We ran DFT-r2SCAN on triclinic CuBaP₂O₇ [P1̄] and found that its ratio of bulk modulus to shear modulus is 1.98, its speed of longitudinal sound waves is 5.00 km/s, its sound velocity vT (shear mode) is 2.75 km/s, its average acoustic velocity is 3.06 km/s, its θD is 388 K and its amorphous limit of the lattice thermal conductivity is 1.1 W/m·K.
As measured, CdTbCsTe3 (Cmcm) has a density of 5.883 g/cm³ (orthorhombic, calculated from X-ray cell). We ran r2SCAN+rVV10 on orthorhombic CdTbCsTe₃ [Cmcm] and found that its G is 14.5 GPa, its tensile modulus is 35.7 GPa, its Poisson coefficient is 0.23, its crystallographic density Dx is 5.89 g cm⁻³, its hydrostatic bulk modulus is 20.7 GPa and its Ranganathan–Ostoja-Starzewski anisotropy index is 0.97.
When monoclinic Hf₂Se₃ [P2₁/m] is calculated with DFT-r2SCAN, the N(EF) is 0.11 per eV per atom.
We ran DFT-r2SCAN on orthorhombic Al₁₄GaAg [Amm2] and found that its electric field gradient Vzz at Ga is 2.07 ×10²¹ V/m², its Ga quadrupolar asymmetry parameter ηQ is 0.31, its magnitude of e²qQ/h at the Ga site is 8.57 MHz and its highest ν_NQR(Ga) is 4.35 MHz.